First-principles data

Task: estimate the SevenNet-l3i5 (machine-learned potential) result for orthorhombic In5P2Sb3 (010) (Immm, no. 71) (thickness t = 11.5 Å).
Answer: E_surf 0.2 J/m2

Q: What does HSE06 give for the (001) surface of Pd4Cu5 (Immm) (10.6 Å film) (remark: doubtful: it includes the strain energy of another functional's geometry)?
A: The E_surf is 1.6 J/m2.